Simulation summary

At the LDA+SOC level, MgSnSe₂ (P4/mmm) shows a near-Fermi-level density of states (DOS, window half-width ≈ 0.4 eV) of 0.097 states/eV per atom.

At the DFT-PBE level, the Ga₃PAs₂ (0 1 0) surface (Imm2) (6.0 Å film) shows a calculated direct band gap of 0.905 eV.

At the DFT-PBEsol level, the (100) surface of MnSeO3 (Pnma) (12.0 Å film) (remark: not the ground state) shows an electron affinity of 4.47 eV.

According to DFT-PBE, the delafossite InCuO₂ (101̄0) surface (R3̄m) (5.8 Å film) has a mean nearest-neighbor separation of 1.890 Å, a slab thickness d between the centres of the outermost atoms of 5.685 Å and a shortest interatomic distance of 1.761 Å.

According to PBEsol+D3, a 2D form of Bi₃SbTe₆ (Pm) (2 layers) has a calculated direct band gap of 0.552 eV.

At the PET-OMAD-S (machine-learned potential) level, the (11-20) surface of Ag2CuIn (P3m1) (4.5 Å film) shows a surface energy γ of 0.92 J/m^2.

According to DFT-PBEsol, Sb substituting for Ge (site 3 of 4) in Ge4Si3C3 (Cm) (1 in 12) (remark: doubtful) has a substitution energy of 1.74 eV.

According to DFT-PBE, SnSiGeO₆ (P1) has a compression modulus of 30 GPa.

At the DFT-r2SCAN level, the In₂AlAs₂Sb (0 1 0) surface (Imm2) (8.6 Å film) shows a calculated direct band gap of 1.031 eV.

According to DFT-r2SCAN, the TiNbSi₄ (1 1 0) surface (F222) (8.3 Å film) has an electron work function of 4.13 eV.

According to DFT-PBE, the (100) surface of NiBiP (Pca21) (9.0 Å film) has a near-Fermi-level density of states (DOS, window half-width ≈ 0.2 eV) of 0.448 states/eV per atom.

At the DFT-PBE level, Sb at the Ge position (site 2 of 4) in Si₂GeN₄ (P1) (1 in 4) shows a net spin magnetisation per cell of 1 μ_B and a maximum site-projected spin moment of 0.215 μ_B.

At the DFT (LDA) level, a 2D form of Ta₃CrTe₈ (remark: not the ground state) shows a magnetization M of 0.20 μ_B/atom.

According to DFT-PBEsol, the In₃GaP₄ (0 1 0) surface (Cm) (4.1 Å film) has an electron affinity of 3.72 eV.

According to DFT-r2SCAN, a (110) film of GaAs (about 8 Å thick, with Sb for the outermost As) has an electron affinity of 3.86 eV.

At the DFT-r2SCAN level, the CaZn₃O₄ (0 1 0) surface (Amm2) (3.9 Å film) (remark: doubtful: the cells may differ in a second way, such as a distortion that only some of them made, so their differences needn't come from the stated change) shows a surface energy γ of 2.73 J/m^2.

According to PET-MAD-S 1.6+D3(BJ) (machine-learned potential), the B₆P (101̄1) surface (R3̄m) (9.5 Å film) has a surface energy γ of 3.59 J/m^2.

At the DFT-PBE level, Sc2AlInN4 (Pmm2) shows a ΔEf of -1.06 eV atom⁻¹.

According to DFT-PBEsol, a neutral C antisite on the Si site (site 2 of 2) in 4H-SiC (under -0.75% of biaxial strain in the (0001) plane, 32-atom cell, C-rich) (remark: doubtful: it includes the strain energy of another functional's geometry) has a defect formation enthalpy ΔHf of 3.37 eV.

At the DFT-PBE level, N substituting for S (5-fold site) in a sheet of Sb4S3Te3 (1 in 6) shows an a-axis lattice constant of 4.003 Å, a lattice parameter b of 7.658 Å, a geometric thickness (center to center of the outermost atoms) of 7.115 Å, a mean dopant–neighbour distance over the 5 closest atoms of 2.773 Å and a relative change in area per atom of 2.653 %.

According to DFT-PBEsol, a neutral Si vacancy in Ni4SiGe3 (Pm) (32-atom cell, from the pure elements) has a defect formation enthalpy ΔHf of 2.38 eV.

According to DFT-PBE, the Si₃CSn₂ (0 1 0) surface (Imm2) (11.8 Å film) has a calculated bandgap energy of 0.00 eV.

At the DFT-PBE level, Hf₃As₂S₃ (P6̄2m) (remark: doubtful: the average over energy may be far from the value at the Fermi level itself, and can even change the other way) shows a near-Fermi-level density of states (DOS, window half-width ≈ 0.4 eV) of 0.175 states/eV per atom.

Measurements on ZrO2 (phase not stated) find a band gap of 5.8 eV (gate oxide). At the DFT-PBEsol level, the cotunnite-type ZrO₂ (0 0 1) surface (Pnma) (12.9 Å film) shows a calculated bandgap energy of 3.33 eV.

According to HSE06@PBE, the (11-20) surface of InGaN2 (R3m) (8.5 Å film) has an electron affinity of 4.63 eV.

According to HSE06@PBE, a thin (0001)-oriented layer of CaMg₂Sb₂ (about 8 Å thick, with Pb for the outermost Mg) (remark: doubtful: the step to a band edge, which was taken from another method's bands, may not hold here) has a valence band maximum below the vacuum level of 3.20 eV.

According to DFT-PBEsol, the L10 IrV (1 1 0) surface (9.6 Å film) has a near-Fermi-level density of states (DOS, window half-width ≈ 0.2 eV) of 1.144 states/eV per atom.

According to DFT-PBE, MgZnSn2O6 (R3) has an a-axis lattice constant of 5.351 Å, a lattice constant c of 14.30 Å, a density ρ of 5.944 g/cm3, a mean nearest-neighbor separation of 2.060 Å and an average distance from Sn to its 6 nearest neighbors of 2.109 Å.

According to MS2, SnSiGe₂ (Fmm2) (remark: doubtful) has an excess enthalpy over a mechanical mixture of Fmmm SnGe and Fmmm SiGe of 20.50 meV/atom.

At the DFT-HSE06 level, a 2D form of Sn₃H (with F for the outermost H) (remark: doubtful: the k-points may have missed a band edge, or a crossing of bands) shows an electron affinity of 7.13 eV.

At the MACE-MPA-0 (machine-learned potential) level, MgHf₂N₃I (P4/mmm) shows a ΔEf of -1.31 eV atom⁻¹.

At the DFT-PBEsol level, the Be₂Co₄GaGe (112̄0) surface (R3̄m) (5.8 Å film) shows a mean nearest-neighbor separation of 2.306 Å, a slab thickness d between the centres of the outermost atoms of 4.301 Å and a shortest interatomic distance of 2.284 Å.